DFT results

We ran BLYP+D3(BJ) on SrCaNBr [R3m] and found that its mean atomic volume is 21.7 Å^3/atom. When Ba₂SeH₂ [I4/mmm] (+1% biaxial strain in (100), no Poisson relaxation) is calculated with hybrid DFT (HSE06), the computed electronic band gap is 2.89 eV. When Ta₂NbRu [P4/mmm] (-2.25% (100) biaxial strain) is calculated with DFT-LDA, the D(E) averaged from about 0.2 eV below to about 0.2 eV above E_F is 0.515 states/eV per atom, the mean carrier speed at the Fermi energy is 5.640 10⁵ m/s, the strain energy E_s is 19.51 meV per atom and the mean biaxial stress (tension positive) is -9.048 GPa. When Hf2AlSi2 [Immm] (+0.8% biaxial strain in the (010) plane) is calculated with SG4, the computed electronic band gap is 0.00 eV. We ran DFT (r2SCAN) on InScGe₂O₇ [C2] and found that its wavenumber of the lowest-lying optical phonon at the Brillouin zone centre (negative if imaginary) is 60.95 cm⁻¹, its relative permittivity ε_r (electronic contribution, averaged over directions) is 3.583 and its zero-frequency electronic refractive index (directional average) is 1.893. When ordered SnMnS₁.₅Te₀.₅ [Pm] is calculated with DFT-LDA, the formation enthalpy is -0.30 eV/atom. We ran DFT (PBEsol) on TiMo₃ [Cmcm] (in the TiV₃ lattice) and found that its resistivity ρ at 300 K is 5.6 uOhm cm. When Sc2GaP [Cmcm] is calculated with hybrid DFT (HSE06), the D(E) averaged from about 0.2 eV below to about 0.2 eV above E_F is 0.365 states/eV per atom, the modulus of rigidity (Hill average) is 55.22 GPa, the aggregate Young's modulus Y (VRH) is 137.4 GPa, the VRH Poisson's ratio is 0.244, the longitudinal acoustic velocity (polycrystalline average) is 6.336 km/s and the v_t (polycrystal) is 3.687 km/s. When ZnSiN₂ [R3m] is calculated with PET-OMAD-S+D3(BJ) (machine-learned potential), the wavenumber of the lowest-lying optical phonon at the Brillouin zone centre (negative if imaginary) is 174.0 cm⁻¹. We ran DFT (r2SCAN) on Y₂ScInO [P4/mmm] and found that its mean atomic volume is 20.4 Å^3/atom. When Y₂SbTe [P4/mmm] is calculated with DFT (PBEsol), the c13 is 14.27 GPa, the c33 is 177.8 GPa, the c44 is 21.94 GPa, the direction-averaged Drude plasma frequency is 4.415 eV, the ab-plane unscreened plasma frequency is 4.393 eV and the unscreened plasma frequency along c is 4.460 eV. We ran DFT (r2SCAN) on Ir2ZnAl [Fm-3m] and found that its mean atomic volume is 13.4 Å^3/atom. We ran PET-OMat-S (machine-learned potential) on FeSi₂ [P4/mmm] (-2.4% (001) biaxial strain) and found that its wavenumber of the lowest-lying optical phonon at the Brillouin zone centre (negative if imaginary) is 226.1 cm⁻¹. When Hf₂RuZn [Fm3̄m] is calculated with hybrid DFT (HSE06) (remark: without LO-TO splitting), the highest optical phonon frequency at Γ is 179 cm⁻¹. When InGaBAlP4 [Pm] (-3.6% uniaxial strain along [001]) is calculated with DFT (r2SCAN), the wavenumber of the lowest-lying optical phonon at the Brillouin zone centre (negative if imaginary) is 67.80 cm⁻¹. When ordered InAs₀.₈Sb₀.₂ [R3m] (+1.5% uniaxial strain parallel to [112̄0]) is calculated with r²SCAN-L, the computed electronic band gap is 0.00 eV. We ran hybrid DFT (HSE06) on ordered Si₀.₅Ge₀.₅ [R3̄m] (-0.75% (0001) biaxial strain) and found that its computed minimum direct energy gap is 1.334 eV. When Zr₂ZnGe [P4/mmm] is calculated with DFT (PBEsol), the ρλ along the c-axis is 22.46 10⁻¹⁶ Ω m². We ran HSEsol on Ti₃Sn [Pm3̄m] (remark: doubtful) and found that its mean carrier speed at the Fermi energy is 2.204 10⁵ m/s. We ran PET-OMAD-S (machine-learned potential) on IrIn₆ [P4/mmm] (-2% (001) biaxial strain) and found that its wavenumber of the lowest-lying optical phonon at the Brillouin zone centre (negative if imaginary) is 26.88 cm⁻¹. We ran MACE-MPA-0 (machine-learned potential) on LiIrSe₂ [P3̄m1] and found that its c44 is 17.42 GPa, its VRH Poisson's ratio is 0.266, its longitudinal acoustic velocity (polycrystalline average) is 3.140 km/s, its v_t (polycrystal) is 1.772 km/s and its θ_D from the mean sound velocity is 220.6 K. We ran hybrid DFT (HSE06) on ordered Mg₀.₅Hg₀.₅Se [P4̄m2] and found that its computed minimum direct energy gap is 1.498 eV. When CaMnF₆ [R3̄] is calculated with SevenNet-l3i5 (machine-learned potential), the mean atomic volume is 16.7 Å^3/atom. We ran BEEF-vdW on PdNi₂AgSn₂ [Cmmm] and found that its D(E) averaged from about 0.4 eV below to about 0.4 eV above E_F is 0.526 states/eV per atom.